First-principles data

With r2SCAN, we obtain for Heusler Cu2InY a DOS within ~0.2 eV of EF of 0.327 states/eV per atom and an average vF of 7.200 10⁵ m/s.
With PBEsol, we obtain for ordered Cd0.5Zn0.5WO4 (space group P2, No. 3) a θD^el of 340.8 K.
With PET-OMAD-S (machine-learned potential), we obtain for NiAs-type PtSb (space group P63/mmc, No. 194) a lowest optical phonon frequency at Γ (imaginary shown as negative) of 50.81 cm-1.
Calculations on Heusler MnNi2Sn (space group Fm-3m, No. 225) (uniaxial [110] strain of -2%) with PBEsol yield a density of 9.150 g/cm^3, an average distance from each atom to its closest neighbor of 2.572 Å, a smallest first-neighbour distance of manganese of 2.570 Å, a longest Mn bond length in the first coordination shell of 2.590 Å and a mean transverse strain ε_trans of 0.880 %.